amorphous SiO$_{2}$ surface with an OH density of 4.1 nm⁻², reaction [C2H2N3]* + Hf(NMe2)4 → NMe2* + [C2H2N3]Hf(NMe2)3 (Hf(NMe2)4 = tetrakis(dimethylamido)hafnium) at a full inhibitor layer of 1,2,4-triazole (bound by triazole + OH* → C2H2N3* + H2O; 3.4 per nm²), surface cell area 1.45 nm² by HSE06-D3(BJ)//r2SCAN+rVV10 (remark: not checked against measurements; from a constrained structure, not a true saddle; one patch of a glass that a learned potential made; the slab has a lower form) → transition-state energy (relative to the separated reactants) -0.09 eV, activation barrier (from the adsorbed state) 0.89 eV